reduced-density amorphous InGaZnO$_4$ (ρ = 5.24 g cm⁻³), O atom (bonded to 3 In; 2.55 Å from the defect) at interstitial H (charge -1; as a hydroxyl; nearest metals Zn at 2.3 Å, Zn at 2.6 Å, In at 2.9 Å, In at 3.0 Å and In at 3.3 Å) / DFT-r2SCAN (remark: such values missed their lab check; a learned potential made the glass; metals trap two of the electrons, and in HSE06 such forms are almost never as stable as charge +1; the sign means little, as η is near 1) / ¹⁷O C_Q: -4.59 MHz / quadrupolar asymmetry: 0.99